Calculated properties

formula; space group; system; method; remark; result
Pd13B2; P-1; (103) surface, ending in Pd13B2 over Pd13B2; DFT-r2SCAN; -; tensile surface stress averaged over directions 2.0 N/m
C16H20CoN14S2; P-1; (1 0 1) surface, S-terminated, with H, half a plane of H4N2, 2 C, C2HN and H beneath; r²SCAN+rVV10; -; moment within spheres of topmost atoms (Co) 2.55 μB
SrCaTi2O6; Pmc21; (100) surface, ending in SrO over O, from the bulk band edges; DFT-HSE06; -; ionization energy 4.4 eV
TaNdNaKO5; P4/nmm; F atom occupying an O lattice site, site 8j at 0.02 0.02 0.67, in the growth that favours it most; r²SCAN with HSE06 band edges; further charges may be stable; "formation energy with Fermi level at valence band top (charge +1) -3.17 eV; formation energy with Fermi level at valence band top (charge 0) 1.22 eV; formation energy with Fermi level at valence band top (charge -1) 6.21 eV"